DFT results

crystal; case; theory; remark; stable charge state at the VBM of amorphous In2O3 [e]; q(E_F = E_CBM), a-In2O3 [e]
Al on In's site with added H near the interface of amorphous HfO2 on amorphous In2O3; 3.0 Å into the amorphous In2O3 from interface 1; DFT-HSE06; "one site in one model; shallow levels aren't counted"; 3; 1